HSE06 run on Ti5CuAl4 (101) (#123), 11.1 Å film (remark: doubtful: it includes the strain energy of another functional's geometry) finished: surface energy γ = 2.25 J m⁻²
PBEsol run on IrPt2Sn4 (10-11) (#166), 10.9 Å film finished: surface energy γ = 0.99 J m⁻²
PBEsol run on BaCaCdAsBi (100) (#36), 4.6 Å film finished: surface energy γ = 0.64 J m⁻²
LDA run on In3Al2PAs4 (100) (#44), 6.2 Å film (remark: doubtful: it includes the strain energy of another functional's geometry) finished: surface energy γ = 0.81 J m⁻²
LDA run on Sc2InSe (11-20) (#166), 7.3 Å film (remark: doubtful: it includes the strain energy of another functional's geometry) finished: surface energy γ = 1.19 J m⁻²
r2SCAN run on MgZrRhIn (F-43m), (110) surface, 11.6 Å film finished: surface energy γ = 1.50 J m⁻²
PET-OMAD-S (machine-learned potential) run on In2Te3 (0001) (#167), 6.7 Å film finished: surface energy γ = 0.12 J m⁻²
PBEsol run on Ag2CrO2 (P-3m1), (10-10) surface, 10.1 Å film finished: surface energy γ = 1.13 J m⁻²
vdW-DF3-opt1 run on LaY3Ag2 (110) (#123), 10.1 Å film (remark: doubtful: it includes the strain energy of another functional's geometry) finished: surface energy γ = 1.05 J m⁻²
PET-OMat-S (machine-learned potential) run on Co3Pd3Ni (11-20) (#160), 5.2 Å film finished: surface energy γ = 1.76 J m⁻²
LDA run on Ge5Si3C2 (Imm2), (100) surface, 3.6 Å film finished: surface energy γ = 1.12 J m⁻²
PET-MAD-S 1.6 (machine-learned potential) run on CdHg2SeTe2 (010) (#36), 11.7 Å film finished: surface energy γ = 0.21 J m⁻²